Simulation summary

Crystal & Space group & Case & Theory & Remark & Result \\
\hline
beta-Si3N4 & - & iridium at an interstitial site (Ir_i), spin magnetic moments of 0 and 1 μB in charge states -1 and -2, respectively & DD-r2SCAN & one charge is never the lowest (negative U) & generalized coordinate change ΔQ, charge states -1/-2 9.26 amu^½ Å; ΔR_max between charge states -1 and -2 0.56 Å \\
Si-I & - & substitutional chromium impurity (CrSi), spin magnetic moments of 2 and 3 μB in charge states 0 and -1, respectively & DFT (r2SCAN) & may be a broken-symmetry spin state; one charge would lose its carrier to a band & generalized coordinate change ΔQ, charge states 0/-1 2.16 amu^½ Å; ΔR_max between charge states 0 and -1 0.17 Å \\
4H-SiC & - & pair made of magnesium replacing silicon and a carbon vacancy defect (MgSi–VC), h site of C, k site of Si, net magnetization 1 μB in the -1 charge state and 0 μB in the -2 charge state, -1 charge state in a metastable structure & hybrid DFT (HSE06) & - & generalized coordinate change ΔQ, charge states -1/-2 1.27 amu^½ Å; ΔR_max between charge states -1 and -2 0.13 Å \\
baddeleyite-type HfO2 & - & fluorine at an interstitial site (F_i), spin magnetic moments of 2 and 1 μB in charge states +1 and 0, respectively, metastable in charge state 0 & HISS & the same atoms are lower as another defect & generalized coordinate change ΔQ, charge states +1/0 3.73 amu^½ Å; ΔR_max between charge states +1 and 0 0.40 Å \\
low quartz (SiO2) & - & silver at an interstitial site (Ag_i), spin magnetic moments of 1 and 0 μB in charge states 0 and -1, respectively, metastable in charge state 0 & HISS & one charge is never the lowest (negative U) & generalized coordinate change ΔQ, charge states 0/-1 2.56 amu^½ Å; ΔR_max between charge states 0 and -1 0.17 Å \\
InGaZnO4 & P2/m, no. 10 & pair made of silicon replacing gallium and an oxygen vacancy defect (SiGa–VO), cation-ordered structure, O site coordinated by 1 Ga + 3 In (mean distance 2.15 Å), total magnetic moment 0 μB for q = +3 and 1 μB for q = +2 & hybrid DFT (HSE06) & one charge is never the lowest (negative U); the pair isn't bound at some charges & generalized coordinate change ΔQ, charge states +3/+2 3.42 amu^½ Å; ΔR_max between charge states +3 and +2 0.17 Å \\
Si2N2O & Cmc21 & vacancy of N, net spin 0 μB at charge +3 and 1 μB at charge +2 & HISS & the same atoms are lower as another defect; one charge is never the lowest (negative U) & generalized coordinate change ΔQ, charge states +3/+2 5.77 amu^½ Å; ΔR_max between charge states +3 and +2 0.81 Å \\
wurtzite GaN & P63mc & Li on Ga's site, net spin 2 μB at charge 0 and 1 μB at charge -1 & DFT (r2SCAN) & - & generalized coordinate change ΔQ, charge states 0/-1 0.89 amu^½ Å; ΔR_max between charge states 0 and -1 0.11 Å \\
H interstitial near the SiO2/Si(001) interface (model 3) & - & on the a-SiO2 side, 0.5 Å from interface 1, bonds to Si: 1 at charge +1, 1 at charge -1 & hybrid DFT (HSE06) & one site in one model; one charge is only metastable; this method missed its lab check; includes rebonding & offset ΔQ of the potential energy minima in the configuration coordinate diagram, +1/-1 12.0 amu^½ Å \\
zinc-blende SiGe & F-43m, no. 216 & native silicon interstitial (Si_i), ordered compound, not a random alloy, M_tot(q = +1) = 1 μB, M_tot(q = 0) = 0 μB & hybrid DFT (HSE06) & one charge is never the lowest (negative U) & generalized coordinate change ΔQ, charge states +1/0 5.11 amu^½ Å; ΔR_max between charge states +1 and 0 0.67 Å \\